Computed values

rev-vdW-DF2 on r2SCAN+rVV10 geometries predicts that the reaction Si-C + NH3 → Si-NH2 + H-C of one molecule with one Si-C bond in SiCO glass without hydrogen (carbon content 9 at.%, represented by Si$_{42}$C$_{10}$O$_{64}$) (at one 1.96 Å bond picked for a low product, with the attacked Si bonded to 3 O and 1 C, and the leaving C to 4 Si at angles of 105°, 106° and 127° to the bond) (remark: not checked against measurements; the glass is a bond-switching model; other bonds change too) has an energy of the molecule beside the bond before it reacts (relative to the free gas and the empty glass) of -0.50 eV.
HSE06 on r2SCAN+rVV10 geometries predicts that polar orthorhombic (Pca21) Hf$_{0.5}$Zr$_{0.5}$O$_{2}$ with Al on 6.25% of the cation sites and compensating vacancies on 1.56% of the O sites (in-plane lattice fixed to the polar phase's (111) plane at 0% biaxial strain, most stable orientation of this phase, one Hf$_{15}$Zr$_{15}$Al$_{2}$O$_{63}$ special quasirandom structure) (remark: not checked against measurements) has a highest filled level relative to the polar Pca21 film's (aligned at the anions) of 0.00 eV and a lowest empty level relative to the polar Pca21 film's (aligned at the anions) of 0.00 eV.
HSE06 hybrid DFT predicts that a vacancy–nitrogen defect pair (V$_{Y}$–N$_{O}$) in bixbyite yttrium oxide (minimum-energy configuration at every charge state) (remark: the supercell may bias an open shell's anisotropy; not checked against measurements) has a lowest principal value of the elastic dipole (positive if it expands the crystal) (charge +1, Fermi level at the valence band top) of -5.2 eV, a middle principal value of the elastic dipole (positive if it expands the crystal) (charge +1, Fermi level at the valence band top) of 2.6 eV and a highest principal value of the elastic dipole (positive if it expands the crystal) (charge +1, Fermi level at the valence band top) of 3.6 eV.
RPBE on rescaled PBEsol geometries gives a free-standing 0.2 nm thick (111) film of Co (cobalt) in Fm$\bar{3}$m (thickness of 1 atomic plane) a density of states at the Fermi level of 2.04 states/(eV atom).